Calculated properties

formula, system, theory, remark, result
a-SiO₂, "one H2 molecule, guest in the most stable position of one cell, its centre 3.12 Å from the nearest atom of the empty glass, nearest guest–host pair H–O at 2.80 Å", r2SCAN+rVV10, not checked against measurements; a learned potential made the glass, "incorporation energy E_inc (free-gas reference, negative means bound) -0.12 eV; ΔZPE of dissolution 0.05 eV"
NH₂⁺ + NH₂⁻ channel in electron-impact dissociation of gas-phase N₂H₄, parent molecule: hydrazine, CCSD(T)//ωB97X-D3(BJ), not checked against measurements, thermochemical onset at 0 K 13.09 eV
ligand redistribution MoF₆(g) + SiH(CH₃)₃(g) → MoHF₅(g) + SiF(CH₃)₃(g), -, transition-state theory with Eckart tunneling on PW6B95-D3(BJ)//ωB97X-D3(BJ), "not checked against measurements; part of the path wasn't followed, so the barrier may be higher", common logarithm of the high-pressure limiting rate coefficient in cm³ molecule⁻¹ s⁻¹ at 100 °C -21.6; common logarithm of the high-pressure limiting rate coefficient in cm³ molecule⁻¹ s⁻¹ at 200 °C -20.1; common logarithm of the high-pressure limiting rate coefficient in cm³ molecule⁻¹ s⁻¹ at 300 °C -19.1; common logarithm of the high-pressure limiting rate coefficient in cm³ molecule⁻¹ s⁻¹ at 400 °C -18.4
"a-SiCN:H (21 at.% H, Si₄₆N₃₂C₂₆H₂₈)", "reaction Si-N + NH3 → Si-NH2 + H-N of one molecule with one Si-N bond, one typical 1.86 Å Si–N bond, bonded neighbours: 2 N and 2 C for the target Si, 3 Si for the outgoing N, whose back-bonds lie at 117° and 128° to the bond", PBE0-D3(BJ) on r2SCAN+rVV10 geometries, not checked against measurements; the glass is a bond-switching model; other bonds change too; this glass's gap and easiest reactions may be those of defects; counted from a lower form of the glass, energy of the pre-reaction complex relative to the gas-phase molecule and the bare glass -0.65 eV
gas-phase dissociative ionization e⁻ + ZnEt(nBu) → ZnEt⁺ + nBu + 2 e⁻, -, ωB97M-V//ωB97X-D3(BJ), not checked against measurements, thermochemical onset at 0 K 9.86 eV
TiO₂ in its rutile form, "(111) film at 50% of the full misfit strain on IrO₂, space group C2/m, ideal rutile axes with a ≤ b, single domain, T = 0 K, constant strain", DFT-PBEsol, the same calculation in r2SCAN+rVV10 missed its lab check; undoped rutile TiO2 comes out much too soft, smallest principal value of the zero-frequency dielectric tensor 135; middle eigenvalue of ε_static 193; largest eigenvalue of the static dielectric tensor 650
SiO2 on Si0.75Ge0.25(001) strained to Si, O atom (bonded to 1 H at 0.97 Å and 2 Si at 1.73 to 1.89 Å; bonded to the added H; 0.9 Å into the amorphous SiO2 from the interface) at interstitial H (charge +1; 1.4 Å into the amorphous SiO2 from the interface) in a stack, HSE06 ΔSCF, atoms' shifts narrowly missed their lab check; one small model of the interface; the alloy is an ordered stand-in, ΔE_B(O 1s) referenced to the average line position inside the a-SiO₂ layer without the defect 2.42 eV
amorphous In-Ga-Zn oxide (In:Ga:Zn = 1:3:6), "O atom (bonded to 1 Ga and 3 Zn; 2.95 Å from the defect) at interstitial H (charge -1; as a hydroxyl; nearest metals Zn at 2.4 Å, Zn at 2.4 Å, Zn at 2.6 Å, Ga at 2.7 Å and Ga at 2.8 Å)", DFT-r2SCAN, "not checked against measurements; a learned potential made the glass; metals trap two of the electrons, and in HSE06 such forms are almost never as stable as charge +1; includes a lasting rearrangement of the glass; without the cell's charged background, about 0.2 eV higher per unit of positive charge; with the core hole its sign may differ", initial-state ΔBE(O 1s) vs. the O mean in the defect-free film 0.35 eV; initial-state oxygen 1s core-electron binding energy minus that of the same atom without the defect 0.10 eV